DFT results

We ran PBEsol on HSE06 geometries on Fe on Ga's site next to interstitial Li in wurtzite GaN (P63mc) (charge +1, spin 5/2, about Cs symmetry, nucleus: Ga with 4 N at 1.94 to 1.95 Å, 3.19 Å from the atom with the most spin) and found that its nuclear quadrupole coupling constant (NQCC) of gallium-69 is -1.28 MHz and its net unpaired spin inside the atomic Voronoi polyhedron is 0.014 electrons.